First-principles data

At the GGA-PBEsol level, Ga2Al2SrBaO8 (P-3) (remark: without LO-TO splitting) shows a maximum zone-center phonon frequency (no LO-TO splitting) of 893 cm^-1.

According to r²SCAN, Zn3Hg2S3Se2 (R3m) has an electron effective mass of 0.08 mₑ.